First-principles data

* RuMoP (Pnma), 3d core orbital of molybdenum, reference: molybdenum, in space group 229: r²SCAN Fermi-referenced EB 227.63 eV, XPS binding energy shift -0.27 eV, initial-state term of the binding energy shift ΔEB 0.08 eV, core-hole screening contribution to the binding energy shift -0.34 eV